Computed values

PET-OMat-S (machine-learned potential) run on IrRh3Cu (Cm) finished: average volume per atom = 13.7 A^3/atom
HISS+SOC run on Li2LuBiTe4 (P2/m) finished: calculated minimum direct band gap = 1.462 eV, hole eff. mass (directional harmonic avg.) = 0.257 mₑ